## double perovskite Ca2FeWO6 [P21/c], neutral W vacancy
r²SCAN+U results
change in net spin moment caused by a single vacancy: 0.00 μ_B

## CaIr2O6 [P-31m], neutral vacant O site
r²SCAN results
change in net spin moment caused by a single vacancy: 2 μ_B